{"formula": "(112̄0) AuCrS₂ surface", "sg": "R3̄m", "case": "7.1 Å thick", "xc": "hybrid DFT (HSE06)", "net magnetic moment μ [μ_B/atom]": 0.75}
{"formula": "Ni2Cu", "sg": "P-3m1", "case": "(11-20) surface, 3.8 Å film", "xc": "DFT (PBE)", "net magnetic moment μ [μ_B/atom]": 0.43}
{"formula": "CoCu", "sg": "P2/m", "xc": "DFT (PBE)", "net magnetic moment μ [μ_B/atom]": 0.76}
{"formula": "IrCo2Ni", "sg": "P21/m", "case": "(100) surface, 15.4 Å film", "xc": "DFT (PBE)", "net magnetic moment μ [μ_B/atom]": 1.17}
{"formula": "MnS2", "sg": "Fd-3m", "case": "(001) surface, 4.7 Å film", "xc": "DFT (PBEsol)", "net magnetic moment μ [μ_B/atom]": 0.56}
{"formula": "H₄MnO₂BrCl", "sg": "Cm", "xc": "DFT (PBEsol)", "remark": "not the ground state", "net magnetic moment μ [μ_B/atom]": 0.56}
{"formula": "Cr", "case": "(111) film, about 11 Å thick, with Fe for the outermost Cr", "xc": "rVV10", "remark": "doubtful", "net magnetic moment μ [μ_B/atom]": 0.24}
{"formula": "(100) KMnP surface", "sg": "P4/nmm", "case": "7.6 Å thick", "xc": "DFT (PBE)", "remark": "not the ground state", "net magnetic moment μ [μ_B/atom]": 0.79}
{"formula": "CrPCl", "sg": "P3m1", "xc": "DFT (LDA)", "net magnetic moment μ [μ_B/atom]": 0.67}
{"formula": "(001) RuCoSi₂ surface", "sg": "P2₁", "case": "13.7 Å thick", "xc": "DFT (PBE)", "net magnetic moment μ [μ_B/atom]": 0.07}
{"formula": "Au", "case": "(111) surface slab, approx. thickness 9 Å, Fe instead of the outermost Au", "xc": "DFT (PBE)", "net magnetic moment μ [μ_B/atom]": 0.75}
{"formula": "CrOCl", "case": "isolated sheet", "xc": "PBE+U", "net magnetic moment μ [μ_B/atom]": 1.00}
{"formula": "MnAu₂", "sg": "I4/mmm", "xc": "DFT (LDA)", "net magnetic moment μ [μ_B/atom]": 1.31, "observed": "saturation moment per atom 1.16 μB (tetragonal, in a saturating field, field-induced ferromagnetic state, extrapolated to infinite field and 0 K, magnetization)"}
{"formula": "GdYGe2", "sg": "Amm2", "xc": "LDA+U", "net magnetic moment μ [μ_B/atom]": 1.81}
{"formula": "TiCo", "sg": "Pm3̄m", "xc": "DFT (PBEsol)", "remark": "doubtful", "net magnetic moment μ [μ_B/atom]": 0.32}
{"formula": "(100) CrMnB₈ surface", "sg": "C2/m", "case": "5.4 Å thick", "xc": "DFT (PBE)", "net magnetic moment μ [μ_B/atom]": 0.12}
{"formula": "L10 NiPt", "sg": "P4/mmm", "xc": "LAK", "net magnetic moment μ [μ_B/atom]": 0.69, "observed": "NiPt (disordered, Fm-3m): saturation moment per atom 0.25 μB (disordered, vibrating sample magnetometer)"}
{"formula": "EuO", "case": "(110) film, about 9 Å thick, with Ce for the outermost Eu", "xc": "DFT (PBEsol)", "net magnetic moment μ [μ_B/atom]": 2.38}
{"formula": "(001) FeCo₂ surface", "sg": "Cmcm", "case": "4.1 Å thick", "xc": "vdW-DF-cx", "net magnetic moment μ [μ_B/atom]": 1.98}
{"formula": "(110) B2 CoFe surface", "case": "8.0 Å thick", "xc": "DFT (r2SCAN)", "net magnetic moment μ [μ_B/atom]": 2.35}
{"formula": "MnPSe₃", "sg": "C2/m", "case": "isolated sheet, layer number N = 1", "xc": "DFT (LDA)", "net magnetic moment μ [μ_B/atom]": 0.91}
{"formula": "NiWO4", "sg": "P2/c", "case": "(001) surface, 9.7 Å film", "xc": "DFT (LDA)", "net magnetic moment μ [μ_B/atom]": 0.33}
{"formula": "(110) CsCl-type AlFe surface", "case": "8.0 Å thick", "xc": "DFT (LDA)", "net magnetic moment μ [μ_B/atom]": 0.63}
{"formula": "(112̄0) TiClF surface", "sg": "P6₃/mmc", "case": "6.1 Å thick", "xc": "DFT (PBEsol)", "net magnetic moment μ [μ_B/atom]": 0.17}
{"formula": "RbFe2As2", "sg": "I4/mmm", "xc": "DFT (PBEsol)", "net magnetic moment μ [μ_B/atom]": 0.29}
{"formula": "(112̄0) FePt surface", "sg": "R3̄m", "case": "6.7 Å thick", "xc": "DFT (PBEsol)", "net magnetic moment μ [μ_B/atom]": 1.71}
{"formula": "FeTaO4", "sg": "Cmcm", "xc": "DFT (PBE)", "net magnetic moment μ [μ_B/atom]": 0.83}
{"formula": "BaMn₂P₂", "case": "(101) surface slab, approx. thickness 11 Å, Sb instead of the outermost P", "xc": "DFT (PBEsol)", "net magnetic moment μ [μ_B/atom]": 0.70}
{"formula": "(112̄0) CoPd surface", "sg": "R3̄m", "case": "6.7 Å thick", "xc": "DFT (LDA)", "net magnetic moment μ [μ_B/atom]": 1.09}
{"formula": "Cu2Sb-type MnAlGe", "sg": "P4/nmm", "case": "(001) surface, 5.8 Å film", "xc": "DFT (LDA)", "net magnetic moment μ [μ_B/atom]": 0.76}
{"formula": "(001) Co₄Cu surface", "sg": "Immm", "case": "6.1 Å thick", "xc": "DFT (LDA)", "net magnetic moment μ [μ_B/atom]": 1.35}
{"formula": "O1-CoO₂", "sg": "P3̄m1", "case": "isolated sheet, layer number N = 1", "xc": "rev-vdW-DF2", "net magnetic moment μ [μ_B/atom]": 0.33}